Sc4Mg3Bi (C2/m)
functional: r2SCAN
plasma frequency: 2.69 eV
rms Fermi velocity: 2.86 ×10⁵ m/s
resistivity times mean free path: 21.7 ×10⁻¹⁶ Ω m²
lowest plasma frequency: 2.09 eV
highest plasma frequency: 3.37 eV
resistivity times mean free path along best axis: 14.7 ×10⁻¹⁶ Ω m²